WO3 in Pm-3m, -0.5% [110] uniaxial strain by DFT-PBE (remark: without LO-TO splitting) -> highest-frequency Γ mode without LO–TO splitting 576 cm-1
w-BN in P63mc, +0.75% equibiaxial strain in (0001) by DFT-PBEsol -> lattice constant a 2.561 angstrom, c-axis lattice parameter 4.201 angstrom, ρ 3.453 g/cc, average distance from each atom to its closest neighbor 1.570 angstrom, shortest bond length from N to its first coordination sphere 1.570 angstrom, maximum distance from N to its first-shell neighbors 1.574 angstrom [observed: unstrained BN (w-BN, P63mc): a = 2.55, c = 4.213 Å (298 K, X-ray structural analysis); unstrained BN (wurtzite, P63mc): density = 3.48 g/cm³ (300 K)]